Computed values

Compound; Space group; System; Method; Remark; Result; expt.
trigonal dimagnesium silicate (Mg2SiO4); P-3m1; substitutional carbon on the silicon site, 1 in 4; PBEsol; -; "theoretical largest energy gap near the Fermi level 4.352 eV; theoretical occupied-unoccupied gap 4.352 eV"; undoped Mg2SiO4 (forsterite, Pnma): optical gap 7.5 eV (single crystal, onset of absorption, possibly excitonic, band gap may be higher, optical transmission)
orthorhombic manganese gallium boride MnGaB (110) surface; Cmmm; 5.5 Å film; r²SCAN; -; max. atomic spin moment ms 3.092 μB; -
trigonal C4Hf2SiTi; P3m1; substitutional tantalum on the titanium site, 1 in 4; PBEsol; -; "theoretical largest energy gap near the Fermi level 0.798 eV; theoretical occupied-unoccupied gap 0.000 eV"; -
CsAgRuBr6; P312; -; HSE06; doubtful: the cells may be in different spin or electronic states, so their differences needn't come from the stated change; theoretical VBM–CBM gap 0.19 eV; -
tetragonal gadolinium iron silicide GdFeSi; P4/nmm; neutral interstitial iron, 24-atom cell, from the pure elements; MACE-MPA-0 (machine-learned potential); -; E_form 1.93 eV; -
trigonal barium lanthanum palladium antimonide BaLaPd2Sb2; P-3m1; substitutional bismuth on the antimony site, 1 in 8; PBEsol; doubtful; N(E) within ~0.4 eV of EF 0.518 states/eV per atom; -
cubic rhodium nickel germanide Rh2NiGe (110) surface; Fm-3m; 4.2 Å film; r²SCAN; -; "average nearest-neighbor distance ⟨dNN⟩ 2.506 Å; vertical distance between the film's topmost and bottommost nuclei 2.230 Å; shortest interatomic distance d_min 2.493 Å"; -
TaNb7As2P6; Cm; neutral P vacancy (site 1 of 6), 32-atom cell; r2SCAN+SOC; -; N(E) within ~0.4 eV of EF 0.330 states/eV per atom; -
monoclinic AsIn6P3Sb2; Pm; -; HSE06; -; "theoretical largest energy gap near the Fermi level 0.342 eV; theoretical occupied-unoccupied gap 0.342 eV"; -
tetragonal Zr-Pt-Ga compound Zr2PtGa2 (100) surface; P4/mbm; 13.0 Å film; HSE06; -; N(E) within ~0.2 eV of EF 0.423 states/eV per atom; -
TaWGe2Si2; P4/mmm; (110) surface, 4.6 Å film; HSE06; -; theoretical VBM–CBM gap 0.00 eV; -
rhombohedral Rh-Pd compound Rh2Pd3; R-3m; -; PBEsol; without LO-TO splitting; ω_max(Γ) 246 1/cm; -
monoclinic magnesium zinc oxide MgZn2O3; P2_1/m; substitutional cadmium on the zinc site (site 2 of 2), 1 in 8; HSE06; doubtful: it includes the strain energy of another functional's geometry; ΔE_sub 1.39 eV; -
hexagonal U-Pt-Sn compound UPtSn (10-10) surface; P-62m; 12.6 Å film; BLYP+SOC; -; theoretical VBM–CBM gap 0.00 eV; -
LiInSi2O6; C2/c; (001) surface, 7.6 Å film; r2SCAN+D4; -; electron affinity 4.11 eV; -
hexagonal Hf-Zr compound Hf2Zr7; P-62m; -; r²SCAN; -; N(E) within ~0.2 eV of EF 1.020 states/eV per atom; -
monoclinic tin silicide SnSi6; Cm; neutral tin vacancy (site 1 of 2), 42-atom cell, Sn-rich; LDA; doubtful: it includes the strain energy of another functional's geometry; E_form 2.62 eV; -
rhombohedral Sc-Pt-Al compound ScPt4Al3; R-3m; neutral scandium vacancy, 32-atom cell, from the pure elements; PET-OMat-S (machine-learned potential); -; E_form 3.38 eV; -
monoclinic STeTi; P2/m; -; r2SCAN+D3(BJ); -; "a-axis length 6.204 Å; cell length b 3.485 Å; lattice constant c 6.466 Å"; -
V3Ru2; P4/mmm; (110) surface, 8.4 Å film; r²SCAN; -; vacuum work function 4.69 eV; -
monoclinic Au4Bi2Ge; P2_1/m; neutral bismuth vacancy (next to 6 Au and 1 Ge), 28-atom cell; PBEsol; -; "mean outward displacement of first-shell atoms from the defect site -0.037 Å; maximum change in position of a host atom 0.309 Å"; -
C14 HfMn2; P63/mmc; V substituting for Hf, 1 in 12; r2SCAN+rVV10; doubtful; "N(E) within ~0.4 eV of EF 0.815 states/eV per atom; spin polarization near EF 28.69 %; total spin magnetic moment of the cell 25.8 μB; max. atomic spin moment ms 2.276 μB"; -
rhombohedral Ca-Pt-In compound Ca3Pt8In; R3m; -; PBEsol; -; N(E) within ~0.4 eV of EF 0.473 states/eV per atom; -
orthorhombic calcium titanium nitride CaTiN2 (100) surface; Pmmn; 9.0 Å film; LDA; doubtful: it includes the strain energy of another functional's geometry; surface energy γ 1.47 J m⁻²; -